reactant complex of the gas-phase abstraction Ir(MeCp)(chd) + NH2 → Ir(cyclo[CH2CHCHCHCHCH])(MeCp) + NH3, doublet; chd: 1,3-cyclohexadiene | ωB97M-V//ωB97X-D3(BJ) (remark: not checked against measurements) | enthalpy minus the summed enthalpies of the isolated reactants, all at 298 K: -86.3 kJ mol⁻¹